HfO2 [Pca21], (La(Hf)–H(i)) defect complex, charge -1, spin 1/2, about C1 symmetry, nucleus: Hf with 7 O at 2.00 to 2.29 Å and 1 H at 2.21 Å, 2.21 Å from the atom with the most spin by HSE06 hybrid DFT (remark: this charge is never the stable one; the electron may be partly the host's own; the isotropic part lacks core polarization) → ¹⁷⁷Hf HFC principal value Aii (lowest in magnitude) 1.24 MHz, ¹⁷⁷Hf principal hyperfine coupling constant (middle by magnitude) 1.63 MHz, ¹⁷⁷Hf A-tensor eigenvalue of largest magnitude 20.7 MHz